cubic Pt6AuAs [Fm-3m, cubic] was studied in r2SCAN, where its density of states N(E) averaged over approximately E_F ± 0.2 eV equals 0.930 states/eV per atom. orthorhombic PH2F3 [Cmcm, orthorhombic] (at 1.5 GPa) was studied in HSE06+D3, where its longest H–X distance (X = first-shell neighbor) equals 1.378 Å and its volume change equals -9.045 %. Within r2SCAN, tetragonal Ba4SrTe5 [I4/mmm, tetragonal] (remark: without LO-TO splitting) is found to have a highest-frequency Γ mode without LO–TO splitting of 131 cm^-1. Within r2SCAN, trigonal Pd2In3 [P-3m1, trigonal] (+1.2% uniaxial strain along [0001]) (remark: doubtful) is found to have a strain energy E_s of 1.043 meV atom⁻¹. rhombohedral Zn7Se3Te4 [R3m, rhombohedral] was studied in PET-MAD-S 1.6 (machine-learned potential), where its minimum optical phonon frequency ω_min at the Γ point (imaginary modes negative) equals 26.17 cm^-1. Within r2SCAN, orthorhombic SiO2 [Ibam, orthorhombic] is found to have a ΔH_f of -3.02 eV/atom. In experiments on SiO2 (amorphous, glass), the formation enthalpy is -903.49 kJ/mol. tetragonal NbF4 [I4/mmm, tetragonal] (+2% uniaxial strain along [100]) was studied in r2SCAN+rVV10+SOC, where its density of states N(E) averaged over approximately E_F ± 0.2 eV equals 0.386 states/eV per atom, its strain energy E_s equals 4.422 meV atom⁻¹ and its applied uniaxial stress (σ > 0 for tension) equals 5.572 GPa. trigonal Cd5HgSe4Te2 [P3m1, trigonal] was studied in PBEsol (remark: without LO-TO splitting), where its highest-frequency Γ mode without LO–TO splitting equals 190 cm^-1. Within PBEsol, RbKBr2F2 [Cmcm] (+3% biaxial strain in the (100) plane) (remark: without LO-TO splitting) is found to have a highest-frequency Γ mode without LO–TO splitting of 278 cm^-1. Within LDA, tetragonal Li2CdI4 [P-42m, tetragonal] (remark: without LO-TO splitting) is found to have a highest-frequency Γ mode without LO–TO splitting of 334 cm^-1. trigonal NiAg3In2 [P-3m1, trigonal] was studied in PET-OMat-S (machine-learned potential), where its G_Hill equals 15.42 GPa, its VRH-averaged elastic modulus E equals 43.76 GPa, its elastic constant C11 equals 136.5 GPa, its elastic constant C12 equals 84.41 GPa, its elastic constant C13 equals 57.94 GPa and its elastic constant C33 equals 135.3 GPa. Within evGW0@PBEsol, triclinic Al4Te4BrClI2 [P1, triclinic] is found to have a calculated lowest direct bandgap of 3.552 eV. HgCd3S3Te [R3m] was studied in SevenNet-l3i5 (machine-learned potential), where its cell volume per atom equals 28.6 A^3/atom. Within rev-vdW-DF2, tetragonal CdSn3 [I4/mmm, tetragonal] is found to have a calculated band-gap energy of 0.00 eV. Within r2SCAN, rhombohedral Li2TaBiO6 [R3, rhombohedral] (+1.5% biaxial strain in the (0001) plane) is found to have a lattice strain Δd/d_0 of the (0001) planes of -0.977 %. rhombohedral Y2SeS [R3m, rhombohedral] was studied in GAM, where its density of states N(E) averaged over approximately E_F ± 0.2 eV equals 0.136 states/eV per atom. Within PBEsol, LaFeF6 [Fm-3m] (+0.8% biaxial strain in the (110) plane) (remark: without LO-TO splitting) is found to have a highest-frequency Γ mode without LO–TO splitting of 586 cm^-1. Within PET-OMat-S (machine-learned potential), orthorhombic Al3Ni2 [Immm, orthorhombic] is found to have a cell volume per atom of 13.4 A^3/atom. Within MACE-MPA-0 (machine-learned potential), tetragonal Zr3CuZn2 [P4mm, tetragonal] is found to have a bulk modulus B of 88 GPa. rhombohedral YGa3N4 [R3m, rhombohedral] was studied in PBEsol, where its cell volume per atom equals 12.9 A^3/atom. Within HSE06, hexagonal Gd2In [P63/mmc, hexagonal] is found to have a net magnetization of 5.07 μB per atom. tetragonal CrP [I41md, tetragonal] was studied in HSE06 (remark: without LO-TO splitting), where its highest-frequency Γ mode without LO–TO splitting equals 472 cm^-1. Within r2SCAN, cubic LiBC4P4 [P-43m, cubic] is found to have a cell volume per atom of 28.2 A^3/atom. Within r2SCAN, PbTi2O5 [Pmmn] (at 4.5 GPa) is found to have a unit cell dimension a of 3.859 Å, a lattice parameter b of 11.89 Å, a unit-cell parameter c of 4.104 Å, a density of 6.751 g/cm3, an average nearest-neighbour interatomic distance of 1.918 Å and a shortest bond length from Ti to its first coordination sphere of 1.722 Å.